DFT results

HSE06 on r²SCAN+rVV10 geometries predicts that a free-standing rutile (P42/mnm) TiO₂(001) slab with 5 cation layers (bare surfaces) (remark: not checked against measurements; these methods wrongly put other TiO2 phases below rutile) has an energy relative to the bulk rutile (P42/mnm) phase of 919.4 meV per cation.